Simulation summary

Compound	Symmetry	System	Theory	Remark	Result
In2Si2O7	C2/m	-1% uniaxial strain along [001]	DFT (r2SCAN)	-	lowest zone-center optical phonon frequency (negative if imaginary) 109.0 cm-1
KSrBi	F-43m	-	DFT (PBEsol)	-	incompressibility 20 GPa
F2SSr2	P-3m1	-	vdW-DF-C09	-	electron band mass 0.45 m0
YLu3O8	Cm	-	r2SCAN+D3(BJ)-ATM	doubtful: it includes the strain energy of another functional's geometry	E_mix (ref. YO2 and LuO2, both C2/m) 2.795 meV atom⁻¹
F6Mn2Sr	P-31m	-	DFT (r2SCAN)	-	length of lattice vector a 5.536 angstrom; length of lattice vector c 5.151 angstrom; crystallographic density D_x 3.783 g/cm^3; mean nearest-neighbour distance 2.151 angstrom
CaBiBO4	C2/m	-	TM	-	orientationally averaged effective hole mass (harmonic average) 1.176 m0
B2 CuPd	-	-	DFT-LDA	-	DOS within ~0.4 eV of E_F 1.085 states/eV per atom
AgCu7	Fm-3m	-	MS2	-	calculated VBM–CBM gap 0.00 eV
CuAg	I41/amd	-	HSE12s	without LO-TO splitting	maximum zone-center phonon frequency (no LO-TO splitting) 181 cm-1
ScCo3B2	P6/mmm	-	GAM	-	DOS within ~0.4 eV of E_F 0.640 states/eV per atom; largest normal-mode wavenumber at the simulation cell's Brillouin-zone center 770.1 cm-1
Cd2SeTe2Zn	P3m1	-	HSE12	-	calculated VBM–CBM gap 1.60 eV
CsPbBiCl6	P312	-	DFT (PBEsol)	-	incompressibility 11 GPa